Computed values

Compound, Symmetry, Case, Functional, Remark, Result, lab value
Rb2NaLuF6, "C2/m, No. 12", -, DFT (r2SCAN), -, calculated least direct gap 6.47 eV, -
CaIr2Si2, I4/mmm, -, DFT (r2SCAN), -, volume 16.7 Å³ per atom, -
Mn2Tl15S3, "R-3m, No. 166", -, r2SCAN+rVV10, -, formation energy -0.25 eV per atom, -
β-TiBr3, P63/mcm, -, r2SCAN+rVV10, -, net magnetic moment 0.00 μB per atom, -
EuPt4Ag, "F-43m, No. 216", -, DFT (r2SCAN), -, density 15.84 g/cm³; energy above competing phases -19 meV/atom; cohesive energy 5.27 eV/atom; states at Fermi level 0.94 per eV per atom, -
NaLiF2, "Fd-3m, No. 227", -, DFT (r2SCAN), -, net magnetic moment 0.00 μB per atom, -
η-carbide Mo6Co6C, -, -, DFT (r2SCAN), -, formation energy 0.00 eV per atom, -
NdHo3S6, "P21/m, No. 11", -, DFT (r2SCAN), -, density 5.90 g/cm³; energy above competing phases -10 meV/atom, -
lutetium sulfide, "Pnma, No. 62", -, DFT (r2SCAN), -, density 7.29 g/cm³; energy above competing phases 56 meV/atom; cohesive energy 5.77 eV/atom, "Lu2S3 (corundum, R-3c): density = 6.26 g/cm³"
K3Bi8, "P-4m2, No. 115", -, DFT (r2SCAN), -, density 7.05 g/cm³; cohesive energy 2.14 eV/atom; states at Fermi level 0.456 per eV per atom, -
squaric acid (C4H2O4), -, -, r2SCAN+rVV10, -, net magnetic moment 0.00 μB per atom, -
Na2RhAs, "Cmcm, No. 63", spin-unpolarized, DFT (r2SCAN), -, volume 21.2 Å³ per atom, -
UCuPO, "P4/nmm, No. 129", -, r2SCAN+rVV10, -, density 9.87 g/cm³; energy above competing phases -40 meV/atom; cohesive energy 6.00 eV/atom, -
AgSbI4, "Imma, No. 74", -, r2SCAN+rVV10, -, formation energy -0.31 eV per atom, -
V2O3, Pbcn, -, r2SCAN+U, the magnetic order is undecided, largest atomic moment 1.55 μB; magnetisation 0.95 T; lead of parallel spins over the best other order -0.1 meV per magnetic atom, "V2O3 (monoclinic, C2/c): ordered moment = 1.2 μB (for V, antiferromagnetic phase)"
AlGeSbO6, P312, -, DFT (r2SCAN), -, formation energy -2.02 eV per atom, -
BaSm2Te4, Pnma, -, r2SCAN+rVV10, -, formation energy -1.85 eV per atom, -
CaMgZnAs2, "P3m1, No. 156", -, an optimally tuned hybrid with spin-orbit coupling, -, calculated band gap 1.65 eV, -
bismuth trifluoride, "I-4, No. 82", -, hybrid DFT (HSE06), -, calculated band gap 5.67 eV, -
HfZr2Te3S2, "R-3m, No. 166", -, DFT (r2SCAN), -, formation energy -1.34 eV per atom, -
HoAgSe2, "I41md, No. 109", -, hybrid DFT (HSE06), 4f levels left out, calculated least direct gap 2.55 eV, -
SrAlSbTe4, "P2/c, No. 13", -, DFT (r2SCAN), -, volume 36.4 Å³ per atom, -
HfIrSe4, P2/m, -, DFT (r2SCAN), -, formation energy -0.88 eV per atom, -
Li7BiO6, "R3, No. 146", -, DFT (r2SCAN), -, density 4.29 g/cm³; energy above competing phases 16 meV/atom; cohesive energy 3.98 eV/atom, -